Calculated properties

We ran DFT-r2SCAN on a sheet of WMoO6 (space group Pmn21) (2 layers) and found that its electron affinity χ is 7.63 eV.

We ran SevenNet-l3i5 (machine-learned potential) on In2Ga4PSb5 (space group Pm) and found that its volume is 30.1 Å^3/atom.